{"formula": "monoclinic C3H5AuFN", "sg": "P2_1/m, monoclinic", "xc": "r2SCAN+D3(BJ)", "ΔHf [eV/atom]": -0.23}
{"formula": "orthorhombic Co3Cu3Bi2", "sg": "Amm2, orthorhombic", "xc": "PET-OMat-S (machine-learned potential)", "ΔHf [eV/atom]": 0.33}
{"formula": "trigonal Ti2Mo2SSe7", "sg": "P3m1, trigonal", "xc": "SOGGA", "remark": "doubtful: it includes the strain energy of another functional's geometry", "ΔHf [eV/atom]": -0.86}
{"formula": "2H-NbSe2", "sg": "P6_3/mmc, hexagonal", "xc": "RPA@r2SCAN", "remark": "doubtful: a label or description may not fit the structure that was computed", "ΔHf [eV/atom]": -0.94}
{"formula": "tetragonal CdMnSi", "sg": "P4/nmm, tetragonal", "xc": "rVV10", "remark": "not the ground state", "ΔHf [eV/atom]": 0.05}
{"formula": "tetragonal BaCdPt", "sg": "P4/nmm, tetragonal", "xc": "BLYP", "ΔHf [eV/atom]": -0.81}
{"formula": "cubic Rh7Li", "sg": "Fm-3m, cubic", "xc": "DFT-PBEsol", "ΔHf [eV/atom]": -0.04}
{"formula": "rhombohedral NiAgCu5", "sg": "R3m, rhombohedral", "xc": "DFT-HSE06", "ΔHf [eV/atom]": 0.12}